Computed values

## rutile SnO2 (No. 136), Au incorporated on the Sn sublattice (AuSn), charge 0, spin 1/2, about C2h symmetry, nucleus: Sn with 6 O at 2.05 to 2.09 Å, 3.71 Å from the atom with the most spin, mean of 4 alike
HSE06 results
remark: the isotropic part lacks core polarization
¹¹⁹Sn isotropic hyperfine parameter: -7.99 MHz
anisotropic part (A∥ − a)/2 of the ¹¹⁹Sn hyperfine interaction: -1.20 MHz